1. Te2 W1, 2D form: PBEsol ionization potential 4.76 eV
2. (11-20)-oriented Bi1 Sb1 surface in R3m, 11.1 Å film: HSEsol (remark: doubtful: the step to a band edge, which was taken from another method's bands, may not hold here) ionization potential 4.51 eV
3. (10-10)-oriented As2 In6 P3 Sb1 surface in P31m, 19.5 Å film: revPBE+D3(BJ) ionization potential 4.61 eV
4. (001)-oriented ordered Zr0.5Ti0.5O2 surface in P2/c, 10.3 Å film: PBE ionization potential 6.18 eV